the reaction Mo(CO)* → Mo* + CO* on Mo/Si-terminated tetragonal MoSi2(110) by harmonic transition-state theory on optB88-vdW//rev-vdW-DF2 (remark: the same calculation in rev-vdW-DF2 missed its lab check on barriers) → log₁₀ of the forward rate constant kf (s⁻¹) at 200 °C 11.9, log₁₀ of the forward rate constant kf (s⁻¹) at 300 °C 12.0, log₁₀ of the forward rate constant kf (s⁻¹) at 400 °C 12.1, log₁₀(k_−1/s⁻¹), reverse step, per site with θ = 1 for each reacting adsorbate, T = 300 °C 11.1
reaction Ir(CH2CHCH2)(CO)3* + O* → Ir(CH2CHCH)(CO)3* + OH* on Ir(111) precovered with 7.4 O per nm², 1.61 nm² cell by harmonic transition-state theory on r2SCAN+rVV10//rev-vdW-DF2 (remark: the same calculation in rev-vdW-DF2 missed its lab check on clean surfaces' barriers; a ligand is bound by another atom than usual; an adsorbed state may be short-lived; the barrier may be far too high, as the path may not begin at the reactant's lowest pose; may be too fast, as any rise to the separated fragments isn't counted) → log10 of the forward reaction rate per site in s⁻¹ at unit coverages and 200 °C -3.5, log10 of the forward reaction rate per site in s⁻¹ at unit coverages and 300 °C -0.5, log10 of the forward reaction rate per site in s⁻¹ at unit coverages and 400 °C 1.7
reaction CH3NC* → CH3N* + C* on Sc/Si-terminated ScSi(010) (axes c < a < b) by harmonic transition-state theory on r2SCAN+rVV10//rev-vdW-DF2 (remark: the same calculation in rev-vdW-DF2 missed its lab check on barriers) → log₁₀ of the forward rate constant kf (s⁻¹) at 200 °C -0.2, log₁₀ of the forward rate constant kf (s⁻¹) at 300 °C 2.1, log₁₀ of the forward rate constant kf (s⁻¹) at 400 °C 3.6, log₁₀(k_−1/s⁻¹), reverse step, per site with θ = 1 for each reacting adsorbate, T = 300 °C 7.2
the reaction Hf(CH3)(Cp)* → Hf(CH3)* + (Cp)* on Si-terminated HfSi(210) (axes b < c < a) by harmonic transition-state theory on optB88-vdW//rev-vdW-DF2 (remark: the same calculation in rev-vdW-DF2 missed its lab check on barriers; the saddle has no imaginary mode on a rigid slab; the barrier may be too low, as DFT didn't follow the whole path; a much lower path may exist; DFT didn't follow the whole path) → log₁₀ of the forward rate constant kf (s⁻¹) at 200 °C -10.9, log₁₀ of the forward rate constant kf (s⁻¹) at 300 °C -6.8, log₁₀ of the forward rate constant kf (s⁻¹) at 400 °C -4.0, log₁₀(k_−1/s⁻¹), reverse step, per site with θ = 1 for each reacting adsorbate, T = 300 °C 5.5